- TiZrSe4 [P2/m]: r²SCAN+D3(BJ) highest Gamma-point phonon wavenumber of the calculated cell 288.1 cm-1
- N4IBr3Cl4 [P-1]: r²SCAN+D3(BJ) highest Gamma-point phonon wavenumber of the calculated cell 2405 cm-1, ΔE_mix vs. P-1 NBrCl and P-1 NICl 1.911 meV/atom
- InZnLu2 [P4/mmm]: PET-OMAD-S (machine-learned potential) highest Gamma-point phonon wavenumber of the calculated cell 143.7 cm-1
- AlZn2AgS3O [Cm]: r²SCAN+D4 highest Gamma-point phonon wavenumber of the calculated cell 695.3 cm-1, ΔE_mix vs. I-42m AgZn2AlS4 and I-42m AgZn2AlO4 38.80 meV/atom
- ZnScRbCl6 [P312]: DFT-HSE06 highest Gamma-point phonon wavenumber of the calculated cell 321.5 cm-1
- LaPtSb [Cmcm]: MACE-MPA-0 (machine-learned potential) highest Gamma-point phonon wavenumber of the calculated cell 174.6 cm-1
- TiZrSi2O8 [I-4m2]: DFT-PBEsol highest Gamma-point phonon wavenumber of the calculated cell 1047 cm-1, ΔE_mix vs. I41/amd ZrSiO4 and I41/amd TiSiO4 21.81 meV/atom
- Ti2Zr2Se3S5 [Cm]: rVV10 (remark: doubtful: the cells may differ in a second way, such as a distortion that only some of them made, so their differences needn't come from the stated change) highest Gamma-point phonon wavenumber of the calculated cell 339.3 cm-1
- SnGe3S3Te [Pm]: rVV10 highest Gamma-point phonon wavenumber of the calculated cell 293.4 cm-1
- PtSr3Ba2 [C2/m]: PET-OMAD-S (machine-learned potential) highest Gamma-point phonon wavenumber of the calculated cell 146.6 cm-1
- CoPO4 [C2/m]: HSE06+D3(BJ) highest Gamma-point phonon wavenumber of the calculated cell 852.7 cm-1
- AlSe2 [C2/m]: optPBE-vdW highest Gamma-point phonon wavenumber of the calculated cell 366.9 cm-1